r2SCAN+rVV10//rev-vdW-DF2 gives the reaction IrCp(CO)2* + H* → Ir(CO)2* + CpH* on Ir(111) (remark: the same calculation in rev-vdW-DF2 missed its lab check; the saddle is only one stage's, and another may be higher; a lower path, on which other bonds change too, may exist; DFT didn't follow the whole path) an activation barrier with respect to the separately adsorbed reactants of 1.38 eV.

r2SCAN+rVV10//rev-vdW-DF2 predicts that the CHCHCHCHC + O → CHCCHCHC + OH reaction with all species adsorbed on W(110) (remark: the same calculation in rev-vdW-DF2 missed its lab check) has an activation barrier with respect to the separately adsorbed reactants of 1.61 eV.